formula & case & theory & remark & result \\
\hline
the aqueous cleavage of the Si-O bond of SiF3-OSi(OH)3 (a cluster model of SiO2) by water (helped by H2SO4) & 3 further explicit waters, etchant at 1 mol/L, its parts already together, an alternative to the lowest path found, associative path & LC-ωPBE-D3(BJ)/SMD//B3LYP-D4 & this method missed its lab check; rough, as a constrained structure stands in for a saddle; the vibrations don't confirm a saddle & activation free energy at 25 °C (largest rise from the reactants or any earlier minimum) 61.3 kJ/mol \\
reaction of the HF$_{2}$⁻ anion with Si(NH$_{2}$)$_{3}$–NHSi(CH$_{3}$)$_{3}$ (model compound for SiCN) that cleaves the Si–N linkage in water & associative attack at 1 molar etchant, with 3 more water molecules included explicitly & ωB97M-V/SMD//B3LYP-D4 & this method missed its lab check; probably overstates the barrier, as another protonated group would leave first; ωB97M-V's Si-N barriers are far below those from measured etch rates & activation free energy at 25 °C (largest rise from the reactants or any earlier minimum) 50.0 kJ/mol; log10 of the per-bond transition state theory rate in s⁻¹ at 25 °C in 1 M etchant 4.0 \\
aqueous cleavage of the Si-C bond of Si(OH)3-CH2Cl (a cluster model of a low-k film, as made or after a plasma) by water & in pure water, 3 extra waters treated explicitly, associative pathway other than the most favorable one found & r²SCAN-D4/SMD//B3LYP-D4 & this method missed its lab check & activation free energy at 25 °C (largest rise from the reactants or any earlier minimum) 157.8 kJ/mol \\
aqueous cleavage of the Si-N bond of SiCl(OH)2-NHSiH3 (a cluster model of nitride with leftover Cl) by water & model with 3 extra explicit waters, reacting associatively in pure water & ωB97M-V/SMD//B3LYP-D4 & this method missed its lab check; ωB97M-V's Si-N barriers are far below those from measured etch rates & activation free energy at 25 °C (largest rise from the reactants or any earlier minimum) 56.8 kJ/mol; log₁₀(k$_{TST}$/s⁻¹) per bond (pure H₂O, 25 °C) 2.8 \\
silicon nitride wet-etch step in which aqueous H$_{3}$O⁺ breaks the Si-N bond of the model cluster Si(NH$_{2}$)$_{2}$(OH)-N(SiH$_{3}$)$_{2}$ by acid hydrolysis & 3 additional explicit water molecules, 1 M etchant, associative pathway, not the lowest path found & ωB97M-V/C-PCM//B3LYP-D4 & this method missed its lab check; ωB97M-V's Si-N barriers are far below those from measured etch rates & activation free energy at 25 °C (largest rise from the reactants or any earlier minimum) 82.7 kJ/mol \\
the aqueous cleavage of the Si-O bond of Si(OSiH3)3-OH (a cluster model of SiO2) by acid hydrolysis with H3O⁺ & 3 further explicit waters, etchant at 1 mol/L, associative path & LC-ωPBE-D3(BJ)/SMD//B3LYP-D4 & this method missed its lab check; probably too high, as the hydronium must stay beside the bond & activation free energy at 25 °C (largest rise from the reactants or any earlier minimum) 78.7 kJ/mol; log10 of the per-bond transition state theory rate in s⁻¹ at 25 °C in 1 M etchant -1.0 \\
aqueous cleavage of the In-O bond of In(OH)2(H2O)-OZn(OH)(H2O)2 (a cluster model of an oxide of In, Ga, Zn or Sn, such as IGZO or ITO) by F⁻ & extra explicit waters: 3, etchant: 1 M, path: new group binds to the metal first & r²SCAN-D4/SMD//B3LYP-D4 & this method missed its lab check; the metal has fewer neighbors than in many solids, so may react far more easily than its film; the metal may hold too few waters; ωB97M-V's barriers on metals are below measured ones; forms with a further bridge, which can be much lower, were left out & activation free energy at 25 °C (largest rise from the reactants or any earlier minimum) 38.4 kJ/mol; log10 of the per-bond transition state theory rate in s⁻¹ at 25 °C in 1 M etchant 6.1 \\
HF-induced splitting of Si(OSiH$_{3}$)$_{3}$-OH (SiO$_{2}$ model cluster) at its Si–O bond under aqueous conditions & associative attack at 1 molar etchant, with 3 more water molecules included explicitly & LC-ωPBE-D3(BJ)/SMD//B3LYP-D4 & this method missed its lab check & activation free energy at 25 °C (largest rise from the reactants or any earlier minimum) 62.8 kJ/mol; log10 of the per-bond transition state theory rate in s⁻¹ at 25 °C in 1 M etchant 1.8 \\
H$_{3}$O⁺-mediated In–N bond hydrolysis in In(OH)$_{2}$(H$_{2}$O)–NHIn(OH)$_{2}$(H$_{2}$O) (InN cluster model) in aqueous solution & hydrolysis reaction, 3 additional explicit waters, etchant concentration 1 mol/L & r²SCAN-D4/SMD//B3LYP-D4 & this method missed its lab check; the metal has fewer neighbors than in many solids, so may react far more easily than its film; the metal may hold too few waters; ωB97M-V's barriers on metals are below measured ones; forms with a further bridge, which can be much lower, were left out & activation free energy at 25 °C (largest rise from the reactants or any earlier minimum) 72.4 kJ/mol; log10 of the per-bond transition state theory rate in s⁻¹ at 25 °C in 1 M etchant 0.1 \\
the aqueous cleavage of the Si-Cl bond of SiH3-Cl by water (helped by HF) & 3 further explicit waters, etchant at 1 mol/L, associative path & ωB97M-V/SMD//B3LYP-D4 & this method missed its lab check & activation free energy at 25 °C (largest rise from the reactants or any earlier minimum) 32.5 kJ/mol; log10 of the per-bond transition state theory rate in s⁻¹ at 25 °C in 1 M etchant 7.1; Eyring log(k$_{2}$/M⁻¹ s⁻¹) per bond at 25 °C and infinite dilution 7.1 \\
aqueous NbO(OH)₂-ONbO(OH)₂ + H₂O₂ reaction (Nb–O cleaved, etchant O–O bond preserved, Nb₂O₅ cluster model) & 3 additional explicit waters, etchant concentration 1 mol/L, via initial coordination of the entering group to the metal & r²SCAN-D4/SMD//B3LYP-D4 & this method missed its lab check; the metal has fewer neighbors than in many solids, so may react far more easily than its film; the metal may hold too few waters; ωB97M-V's barriers on metals are below measured ones; forms with a further bridge, which can be much lower, were left out & activation free energy at 25 °C (largest rise from the reactants or any earlier minimum) 10.5 kJ/mol; log10 of the per-bond transition state theory rate in s⁻¹ at 25 °C in 1 M etchant 10.9 \\
aqueous cleavage of the Ge-Si bond of Ge(OSiH3)3-SiH3 (a cluster model of SiGe under its native oxide) by F⁻ & 3 additional explicit water molecules, 1 M etchant, associative pathway, not the lowest path found & ωB97M-V/SMD//B3LYP-D4 & this method missed its lab check; rough, as a constrained structure stands in for a saddle; ωB97M-V's barriers for Ge and SiGe are far above those from measured etch rates & activation free energy at 25 °C (largest rise from the reactants or any earlier minimum) 163.1 kJ/mol \\
reaction of the NH$_{2}$O⁻ anion with Si(OH)F$_{2}$–OSiH$_{3}$ (model compound for SiO$_{2}$) that cleaves the Si–O linkage in water & associative attack at 1 molar etchant, with 3 more water molecules included explicitly & LC-ωPBE-D3(BJ)/SMD//B3LYP-D4 & this method missed its lab check & activation free energy at 25 °C (largest rise from the reactants or any earlier minimum) 70.0 kJ/mol; log10 of the per-bond transition state theory rate in s⁻¹ at 25 °C in 1 M etchant 0.5 \\
the aqueous cleavage of the Si-N bond of Si(NHSiH3)2F-NHSiH3 (a cluster model of silicon nitride) by HF with HCl & 3 further explicit waters, etchant at 1 mol/L, its parts already together, associative path & LC-ωPBE-D3(BJ)/SMD//B3LYP-D4 & this method missed its lab check; ωB97M-V's Si-N barriers are far below those from measured etch rates & activation free energy at 25 °C (largest rise from the reactants or any earlier minimum) 49.6 kJ/mol; log10 k (Eyring, per bond, k in s⁻¹, 25 °C, 1 M preassociated etchant) 4.1 \\
aqueous cleavage of the Si-O bond of SiF3-OAs(OH)2 (a cluster model of arsenic-doped oxide) by acid hydrolysis with H3O⁺ & associative attack at 1 molar etchant, with 3 more water molecules included explicitly & r²SCAN-D4/SMD//B3LYP-D4 & this method missed its lab check; probably too high, as the hydronium must stay beside the bond & activation free energy at 25 °C (largest rise from the reactants or any earlier minimum) 47.7 kJ/mol; log10 of the per-bond transition state theory rate in s⁻¹ at 25 °C in 1 M etchant 4.4 \\
the aqueous cleavage of the Si-C bond of Si(CH3)3-CH3 (a cluster model of a low-k organosilicate) by HF2⁻ & 3 further explicit waters, etchant at 1 mol/L, direct path with no adduct & ωB97M-V/C-PCM//B3LYP-D4 & this method missed its lab check; B3LYP-D4 and ωB97M-V disagree, so the saddle may be misplaced & activation free energy at 25 °C (largest rise from the reactants or any earlier minimum) 185.1 kJ/mol; log10 of the per-bond transition state theory rate in s⁻¹ at 25 °C in 1 M etchant -19.6 \\
silicon nitride wet-etch step in which aqueous H$_{3}$O⁺ breaks the Si-N bond of the model cluster Si(NH$_{2}$)F$_{2}$-N(SiH$_{3}$)$_{2}$ by acid hydrolysis & associative attack at 1 molar etchant, with 3 more water molecules included explicitly & PBE0-D3(BJ)/SMD//B3LYP-D4 & this method missed its lab check; ωB97M-V's Si-N barriers are far below those from measured etch rates & activation free energy at 25 °C (largest rise from the reactants or any earlier minimum) 37.4 kJ/mol; log10 of the per-bond transition state theory rate in s⁻¹ at 25 °C in 1 M etchant 6.2 \\
aqueous cleavage of the Ge-H bond of GeH(GeH3)2-H (a cluster model of germanium) by OH⁻ with N(CH3)4⁺ & +3 explicit H2O, [preassociated etchant] = 1 M, direct path, no adduct, not the lowest found & LC-ωPBE-D3(BJ)/SMD//B3LYP-D4 & this method missed its lab check; ωB97M-V's barriers for Ge and SiGe are far above those from measured etch rates & activation free energy at 25 °C (largest rise from the reactants or any earlier minimum) 124.2 kJ/mol \\
the aqueous cleavage of the Ge-H bond of Ge(GeH3)2(OH)-H (a cluster model of germanium) by F⁻ & 3 further explicit waters, etchant at 1 mol/L, a second alternative to the lowest path found, direct path with no adduct & PBE0-D3(BJ)/SMD//B3LYP-D4 & this method missed its lab check; ωB97M-V's barriers for Ge and SiGe are far above those from measured etch rates & activation free energy at 25 °C (largest rise from the reactants or any earlier minimum) 143.5 kJ/mol \\
the aqueous cleavage of the B-O bond of B(OH)2-OSi(OH)3 (a cluster model of borosilicate glass) by OH⁻ & 3 further explicit waters, etchant at 1 mol/L, associative path & ωB97M-V/C-PCM//B3LYP-D4 & this method missed its lab check & activation free energy at 25 °C (largest rise from the reactants or any earlier minimum) 46.2 kJ/mol; log10 of the per-bond transition state theory rate in s⁻¹ at 25 °C in 1 M etchant 4.7 \\
Si-Si bond-breaking attack of OH⁻(aq) on the SiH(SiH$_{3}$)$_{2}$-SiH$_{3}$ cluster model of silicon & associative attack at 1 molar etchant, with 3 more water molecules included explicitly & PBE0-D3(BJ)/SMD//B3LYP-D4 & this method missed its lab check & activation free energy at 25 °C (largest rise from the reactants or any earlier minimum) 69.3 kJ/mol; log10 of the per-bond transition state theory rate in s⁻¹ at 25 °C in 1 M etchant 0.7 \\
Si-Si bond-breaking attack of HF$_{2}$⁻(aq) on the SiH$_{2}$(OH)-SiF$_{3}$ cluster model of silicon & 3 additional explicit water molecules, 1 M etchant, associative pathway, not the lowest path found & DLPNO-CCSD(T)/CBS//B3LYP-D4 plus ωB97M-V/SMD solvation & this method missed its lab check & activation free energy at 25 °C (largest rise from the reactants or any earlier minimum) 35.7 kJ/mol \\
oxidation of the Si-Ge bond in the SiGe cluster model SiF$_{3}$-GeH$_{3}$ by aqueous peracetic acid & microsolvated by 3 additional H2O, etchant at 1 M, multistep oxidative route, not the lowest identified & r²SCAN-D4/SMD//B3LYP-D4 & this method missed its lab check; ωB97M-V's barriers for Ge and SiGe are far above those from measured etch rates & activation free energy at 25 °C (largest rise from the reactants or any earlier minimum) 44.0 kJ/mol \\
reaction of the H$_{2}$F$_{3}$⁻ anion with Si(OH)$_{2}$F–OSiH$_{3}$ (model compound for SiO$_{2}$) that cleaves the Si–O linkage in water & associative attack at 1 molar etchant, with 3 more water molecules included explicitly & r²SCAN-D4/SMD//B3LYP-D4 & this method missed its lab check & activation free energy at 25 °C (largest rise from the reactants or any earlier minimum) 28.8 kJ/mol; log10 of the per-bond transition state theory rate in s⁻¹ at 25 °C in 1 M etchant 7.7 \\
wet-chemical oxidation of the Si-C bond in a SiOCH low-k dielectric (Si(OSiH$_{3}$)$_{3}$-CH$_{3}$ cluster) by aqueous H$_{2}$SO$_{5}$ & extra explicit H2O: 3, etchant: 1 M and preassociated, oxidation: multistep & r²SCAN-D4/SMD//B3LYP-D4 & this method missed its lab check & activation free energy at 25 °C (largest rise from the reactants or any earlier minimum) 120.6 kJ/mol; log10 k (Eyring, per bond, k in s⁻¹, 25 °C, 1 M preassociated etchant) -8.3 \\
silicon nitride wet-etch step in which water, aided by NH$_{3}$, cleaves the Si-N bond of the model cluster Si(NH$_{2}$)$_{2}$(OH)-NHSiH$_{3}$ in aqueous solution & associative attack at 1 molar etchant, with 3 more water molecules included explicitly & ωB97M-V/SMD//B3LYP-D4 & this method missed its lab check; ωB97M-V's Si-N barriers are far below those from measured etch rates & activation free energy at 25 °C (largest rise from the reactants or any earlier minimum) 57.4 kJ/mol; log10 of the per-bond transition state theory rate in s⁻¹ at 25 °C in 1 M etchant 2.7; Eyring log(k$_{2}$/M⁻¹ s⁻¹) per bond at 25 °C and infinite dilution 2.7 \\
the aqueous cleavage of the Si-Si bond of SiF2-Si on an edge of a ten-atom cage cut from silicon and capped with H, as on a (100) face (a cluster model of silicon) by water & 3 further explicit waters, in pure water, associative path & ωB97M-V/SMD//B3LYP-D4 & this method missed its lab check & activation free energy at 25 °C (largest rise from the reactants or any earlier minimum) 53.6 kJ/mol; log₁₀(k$_{TST}$/s⁻¹) per bond (pure H₂O, 25 °C) 3.4 \\
aqueous-phase oxidation of Si(GeH$_{3}$)$_{2}$(OH)-GeH$_{3}$ (a cluster representing SiGe) at the Si-Ge bond by the HO$_{2}$⁻ ion & 3 additional explicit water molecules, 1 M etchant, stepwise oxidation & PBE0-D3(BJ)/SMD//B3LYP-D4 & this method missed its lab check; ωB97M-V's barriers for Ge and SiGe are far above those from measured etch rates & activation free energy at 25 °C (largest rise from the reactants or any earlier minimum) 47.4 kJ/mol; log10 of the per-bond transition state theory rate in s⁻¹ at 25 °C in 1 M etchant 4.5 \\
the aqueous cleavage of the Si-H bond of Si(SiH3)3-H (a cluster model of silicon) by water (helped by H3PO4) & 3 further explicit waters, etchant at 1 mol/L, direct path with no adduct & PBE0-D3(BJ)/SMD//B3LYP-D4 & this method missed its lab check & activation free energy at 25 °C (largest rise from the reactants or any earlier minimum) 140.5 kJ/mol; log10 of the per-bond transition state theory rate in s⁻¹ at 25 °C in 1 M etchant -11.8 \\
Si-Si oxidation in the SiH$_{2}$(OH)-Si(OH)$_{3}$ silicon cluster model by H$_{2}$O$_{2}$(aq) & 3 additional explicit water molecules, 1 M etchant, stepwise oxidation & r²SCAN-D4/SMD//B3LYP-D4 & this method missed its lab check & activation free energy at 25 °C (largest rise from the reactants or any earlier minimum) 60.5 kJ/mol; log10 of the per-bond transition state theory rate in s⁻¹ at 25 °C in 1 M etchant 2.2 \\
hydrolysis of the Si–N bond in the silicon nitride cluster model Si(OH)$_{3}$-NH$_{2}$ by water in aqueous solution & in pure water, 4 extra waters treated explicitly, associative pathway other than the most favorable one found & LC-ωPBE-D3(BJ)/SMD//B3LYP-D4 & this method missed its lab check; ωB97M-V's Si-N barriers are far below those from measured etch rates & activation free energy at 25 °C (largest rise from the reactants or any earlier minimum) 57.6 kJ/mol \\
the aqueous cleavage of the Si-Si bond of SiH(GeH3)2-SiH3 (a cluster model of SiGe) by HF & 3 further explicit waters, etchant at 1 mol/L, direct path with no adduct & PBE0-D3(BJ)/SMD//B3LYP-D4 & this method missed its lab check & activation free energy at 25 °C (largest rise from the reactants or any earlier minimum) 126.4 kJ/mol; log10 of the per-bond transition state theory rate in s⁻¹ at 25 °C in 1 M etchant -9.4 \\